L12 YAl$_3$, Zn$_{\mathrm{Al}}$ center, 1-in-24 replacement | PBEsol | unit cell dimension a: 4.219 angstrom | average distance from the dopant site to its 12 nearest neighbors: 2.976 angstrom | change in cell volume per atom: -0.158 %
NiAs$_2$, thin film exposing the (111) face, thickness ≈ 10 Å | PBE | unit cell dimension a: 4.148 angstrom | mean nearest-neighbour distance: 2.511 angstrom | thickness excluding van der Waals radii: 8.254 angstrom
FeB-type TiSi [Pnma, no. 62], Ge$_{\mathrm{Si}}$ center, 12.5% Ge substitution | PBEsol | unit cell dimension a: 6.479 angstrom | lattice constant b: 3.638 angstrom | c: 4.982 angstrom | average distance from the dopant site to its 9 nearest neighbors: 2.596 angstrom | change in cell volume per atom: 0.926 %
BiSbSTe$_2$ [R3m, no. 160], Pb$_{\mathrm{Bi}}$ center, 25% Pb substitution | PBE+D3(BJ) | unit cell dimension a: 4.182 angstrom | c: 29.10 angstrom | average distance from the dopant site to its 3 nearest neighbors: 2.851 angstrom | change in cell volume per atom: -0.482 %
Pd$_3$P [Pnma, no. 62], Te$_{\mathrm{P}}$ center, 1-in-8 replacement | r2SCAN | unit cell dimension a: 6.208 angstrom | lattice constant b: 7.447 angstrom | c: 5.219 angstrom | average distance from the dopant site to its 8 nearest neighbors: 2.625 angstrom | change in cell volume per atom: 2.934 %
YCd$_4$SbO$_4$ [P4/mmm, no. 123] | PBE | unit cell dimension a: 4.745 angstrom | c: 8.203 angstrom | ρ$_{calc}$: 6.513 g/cm³ | mean nearest-neighbour distance: 2.341 angstrom | avg. distance from O to its 4 NNs: 2.334 angstrom
Ga$_6$InAlN$_8$ [P$\bar{4}$2m, no. 111], C$_{\mathrm{N}}$ center (next to 3 Ga and 1 In), 6.25% C substitution | PBEsol | unit cell dimension a: 4.534 angstrom | c: 9.171 angstrom | average distance from the dopant site to its 4 nearest neighbors: 2.015 angstrom | change in cell volume per atom: 0.639 %
GdScO$_3$ [P$\bar{3}$m1, no. 164] | PBE | unit cell dimension a: 3.587 angstrom | c: 23.03 angstrom | ρ$_{calc}$: 6.477 g/cm³ | mean nearest-neighbour distance: 2.225 angstrom | avg. distance from Gd to its 7 NNs: 2.390 angstrom; vs experiment: GdScO3 (perovskite, Pnma): density 6.638 g/cm³ (from unit-cell volume)